At the rev-vdW-DF2 level, the band of the wag of CH2 bonded to C and N (mixed with the umbrella of CH3 bonded to C; 3 modes per cell) at the reacting site after the step O-H* + Hf(NEtMe)4 → O-Hf(NEtMe)3* + HNEtMe on Si(100)-(2×1), with one OH and one H on each dimer, and every OH on the same side of the row (1.2 nm² cell) (remark: the product may have lower forms) shows an intensity-weighted average harmonic wavenumber of 1337 cm^-1. At the r²SCAN+rVV10 level, the band of the bend of CH bonded to two C and Hf (mixed with the C-C stretch of CH bonded to two C and Hf; the 4th highest in wavenumber of 6 such; 2 modes per cell) at the reacting site after the step O-H* + HfCp(NMe2)3 → O-Hf(C5H5)(NMe2)2* + HNMe2 on alpha-cristobalite SiO₂ (101) surface carrying 4.9 × 10¹⁴ single silanols/cm² (in-plane cell area of 1.6 nm²) (remark: such values missed their lab check in r2SCAN+rVV10; the product may have lower forms) shows an intensity-weighted average harmonic wavenumber of 1034 cm^-1 and a harmonic frequency with H replaced by D of 787 cm^-1.